First-principles data

Within r²SCAN, MoPt2GeSi2 [Pmc21] is found to have a ρλ product along the least favorable axis of 50.2 ×10⁻¹⁶ Ω m².
Within r²SCAN, Nb2O2(Se2O5)(SeO3)2 [Pc] is found to have a r2SCAN band gap without spin-orbit coupling of 2.82 eV.